Calculated properties

At the r2SCAN with HSE06's shift level, a-Si0.67B0.27La0.06O0.752N0.722 (remark: a learned potential made the glass) shows an index of refraction at 633 nm of 1.759.
According to r2SCAN with HSE06's shift, amorphous 50TiO2·16.3Al2O3·17.4HfO2·16.3SiO2 (remark: a learned potential made the glass) has a computed optical gap E_opt from Tauc extrapolation of 4.27 eV and an index of refraction at 633 nm of 2.007.